Calculated properties

cyclo[CCCH2CH2CHCHCH2CH] adsorbed on Rh(211) was studied in rev-vdW-DF2, where its smallest bond length between C of the adsorbate and Rh of the surface equals 2.02 angstrom and its r_max(C–C), adsorbate-internal bonds equals 1.54 angstrom.